Calculated properties

Within r2SCAN, the (1 1 0) facet of NbCoNiAl (F-43m) (10.4 Å thick film) (remark: doubtful) is found to have a surface energy per unit area of 2.2 J/m^2. Fe6Co2PdNi3 (P2/m) was studied in LDA, where its mean density of states in a window of roughly ±0.4 eV centred on EF equals 1.303 states/eV per atom, its spin polarization around the Fermi energy equals -3.24 % and its largest atomic spin magnetic moment equals 2.436 μ_B. Within HSE06, the (1 0 0) facet of Mg2CuInS4 (I-42m) (14.0 Å thick film) is found to have an electron affinity (EA) of 3.5 eV. Within PBEsol, InSnI3 (C2/m) is found to have a minimum optical phonon frequency ω_min at the Γ point (imaginary modes negative) of 16.32 cm-1. Within r2SCAN+D3(BJ), Zr3TiSe8 (P-3m1) is found to have a mixing enthalpy with respect to P-3m1 TiSe2 and P-3m1 ZrSe2 of 14.75 meV atom⁻¹. Neutral Hf on the Zr site in Hf2ZrTiN2 (Amm2) (relative to the pure elements, supercell of 24 atoms) was studied in BEEF-vdW (remark: doubtful: it includes the strain energy of another functional's geometry), where its ΔEf equals 0.0 eV. Mg2Zn3S4Se (Cm) was studied in OFR2 (remark: doubtful: it includes the strain energy of another functional's geometry), where its formation energy equals -1.1 eV per atom. Within HSE06, a neutral Cl self-interstitial in haydeeite (MgH6Cu3O6Cl2) (36-atom simulation cell) is found to have a theoretical energy gap between occupied and unoccupied states of 0.000 eV, a total spin moment ms of the cell of 5 μ_B and a largest atomic spin magnetic moment of 0.693 μ_B. A 2D sheet of SnGeSSe3 (P21/m) (1L) was studied in HSE06+D3, where its theoretical band gap equals 1.0 eV. Ca2RhF8 (C2/m) was studied in PBEsol (remark: without LO-TO splitting), where its highest optical phonon frequency at Γ equals 643 cm-1. Within HSE06, Cs2SrSn2S4 (C2/m) is found to have a unit-cell edge length a of 18.15 angstrom, a length of lattice vector b of 4.158 angstrom, a c lattice constant of 8.824 angstrom, a crystallographic density Dx of 4.041 g cm⁻³, a mean NN distance of 2.794 angstrom and a lattice angle β of the conventional cell of 117.4 degrees. A Sn dopant on an As site in ZrPt5As (P4/mmm) (1 of 4 replaced) was studied in rVV10 (remark: doubtful: it includes the strain energy of another functional's geometry), where its substitutional energy equals -0.6 eV. Within LAK, TiGaO3 (R3c) (remark: doubtful: it includes the strain energy of another functional's geometry) is found to have a formation energy of -2.6 eV per atom. Within HSE06, Mg2Ga2Al3 (C2/m) is found to have a theoretical band gap of 0.0 eV. The (10-10) facet of Sr2Ni3 (P-3m1) (3.5 Å thick film) was studied in HSE03, where its net magnetization equals 0.5 Bohr magnetons per atom. A thin film exposing the (101) face of Pd2AgCu3 (slab thickness ca. 8 Å, Miller indices {310} in the underlying cubic lattice, Ni substitution at the outermost Cu positions) was studied in r2SCAN, where its mean density of states in a window of roughly ±0.2 eV centred on EF equals 0.374 states/eV per atom, its spin polarization around the Fermi energy equals -24.99 % and its largest atomic spin magnetic moment equals 1.086 μ_B. Neutral Y on the Pt site (next to 3 Ga, 1 Pd, 3 Pt and 4 Y) in Y2Pt3PdGa2 (P3m1) (32-atom simulation cell) was studied in PBEsol, where its mean density of states in a window of roughly ±0.4 eV centred on EF equals 0.491 states/eV per atom. Cd substituting for Ti in Ti2Pd3 (C2/m) (1 in 12) was studied in r2SCAN (remark: doubtful: it includes the strain energy of another functional's geometry), where its substitutional energy equals 0.5 eV. A 2D sheet of WMo2ReSe8 (Pm) (1L) was studied in HSE06+D3(BJ), where its theoretical band gap equals 0.0 eV. TaRu2RhAl2 (P4mm) was studied in rMS-RPBEl, where its mean density of states in a window of roughly ±0.4 eV centred on EF equals 0.408 states/eV per atom. The (1 0 0) facet of Pt2PdNi6 (P42/mnm) (3.8 Å thick film) was studied in EAM (force field), where its surface energy per unit area equals 2.6 J/m^2. Within TASK, the (1 0 1) facet of Hf4ZnGa (P4/mcc) (8.1 Å thick film) is found to have a mean density of states in a window of roughly ±0.2 eV centred on EF of 0.823 states/eV per atom. Within CAM-B3LYP, an As dopant on a Se site in Ba3SeF3 (R-3) (1 of 4 replaced) (remark: doubtful) is found to have a theoretical max. energy gap near EF of 2.501 eV. The (11-20) facet of BaNi2Si (R-3m) (12.0 Å thick film) was studied in PBEsol, where its mean density of states in a window of roughly ±0.2 eV centred on EF equals 0.641 states/eV per atom.